First-principles data

gaseous SiF(NH2), name: amidofluorosilicon | ωB97M-V without VV10//ωB97X-D3(BJ) | magnitude of the dipole moment: 2.31 D
gaseous SnCl(OiPr)3 | PBE0-D3(BJ) | molecular dipole: 1.02 D | HOMO eigenvalue: -7.89 eV | calculated E_gap (HOMO-LUMO): 6.41 eV | vibrational zero-point energy: 775.7 kJ mol⁻¹ | S°(298 K): 614 J/(mol K) | wavenumber of the strongest IR-active mode in the harmonic approximation: 995 cm-1
gaseous LaCp2(OtBu) | PBE0-D3(BJ) | molecular dipole: 0.78 D | HOMO eigenvalue: -6.33 eV | calculated E_gap (HOMO-LUMO): 5.08 eV | vibrational zero-point energy: 764.1 kJ mol⁻¹ | S°(298 K): 594 J/(mol K) | wavenumber of the strongest IR-active mode in the harmonic approximation: 781 cm-1
gaseous Zr(NMe2)2, name: bis(dimethylamido)zirconium | ωB97M-V without VV10//ωB97X-D3(BJ) (remark: a ground state's spin is unsure; spin-contaminated) | magnitude of the dipole moment: 0.54 D
gaseous WF6(SMe2) | PBE0-D3(BJ) | molecular dipole: 5.82 D | HOMO eigenvalue: -8.39 eV | calculated E_gap (HOMO-LUMO): 4.98 eV | vibrational zero-point energy: 245.1 kJ mol⁻¹ | S°(298 K): 481 J/(mol K) | wavenumber of the strongest IR-active mode in the harmonic approximation: 682 cm-1
gaseous Al(CF3)Cl2 | PBE0-D3(BJ) | molecular dipole: 1.18 D | HOMO eigenvalue: -9.38 eV | calculated E_gap (HOMO-LUMO): 7.57 eV | vibrational zero-point energy: 44.4 kJ mol⁻¹ | S°(298 K): 394 J/(mol K) | wavenumber of the strongest IR-active mode in the harmonic approximation: 1085 cm-1
an isolated pair of neutral Ar and Rh atoms, lowest electronic state found, positive if the Rh end is positive | scalar-relativistic r2SCAN | dipole at 0.6 Å internuclear separation: -0.82 D | dipole at 0.7 Å internuclear separation: -0.55 D | dipole at 0.8 Å internuclear separation: 0.24 D | dipole at 0.9 Å internuclear separation: 0.98 D | dipole at 1 Å internuclear separation: 1.78 D | dipole at 1.1 Å internuclear separation: 2.14 D
an isolated pair of neutral S and Ru atoms, lowest electronic state found, positive if the Ru end is positive | scalar-relativistic r2SCAN | dipole at 0.25 Å internuclear separation: -0.56 D | dipole at 0.3 Å internuclear separation: -0.97 D | dipole at 0.35 Å internuclear separation: -2.16 D | dipole at 0.4 Å internuclear separation: -2.20 D | dipole at 0.45 Å internuclear separation: -2.14 D | dipole at 0.5 Å internuclear separation: -0.01 D